DFT results

CrH2 (space group Fm-3m), Sn substituting for Cr, 1 in 8 by revTPSS (remark: not the ground state) -> D(E) averaged from about 0.4 eV below to about 0.4 eV above E_F 0.330 states/eV per atom, spin polarisation near the Fermi level 43.66 %, total magnetic moment per cell 20.41 μB, maximum local spin moment 2.953 μB
Ti3IrSi4 (space group Pm), Al substituting for Si (site 1 of 4), 1 in 16 by DFT (r2SCAN) -> D(E) averaged from about 0.4 eV below to about 0.4 eV above E_F 0.505 states/eV per atom